| Formula | Symmetry | Method | Mean atomic volume [Å³/atom] |
|---|---|---|---|
| triclinic Zn3Mg3S5Se | P1 | PBEsol | 21.4 |
| rhombohedral intermetallic AuInSn2 | R3m | LDA | 25.1 |